Computed values

Task: estimate the r2SCAN+rVV10 result for CH3CH2OH/GaP(110) (bare surface) (not dissociated, surface concentration 0.80E14 cm-2).
Answer: shortest O_ads–Ga_surf bond distance 2.06 Å, largest Δd(C-O) on adsorption 0.030 Å and largest Δd(O-H) on adsorption 0.019 Å